Calculated properties

Task: estimate the LAK on r2SCAN geometries result for an O atom (bonded to 3 In at 2.04 to 2.15 Å) in In-Zn-O in the amorphous phase (In:Zn at. ratio 2:1) (sample 6, generated by quenching, no defect introduced) (remark: such values missed their lab check; a learned potential made the glass).
Answer: oxygen-17 quadrupolar coupling C_Q 5.58 MHz

Q: What does HSE06 give for In_Hf point defect close to the interface of amorphous HfO2 on amorphous In3GaZn2O8 (layer: amorphous HfO2, distance from interface 2: 2.1 Å, bonded atoms: 7 O) (remark: one site in one model; shallow levels aren't counted)?
A: The thermodynamically stable charge state with EF at the valence band maximum of amorphous In3GaZn2O8 is 1 e and the charge state of lowest formation energy at the conduction band minimum of amorphous In3GaZn2O8 is -1 e.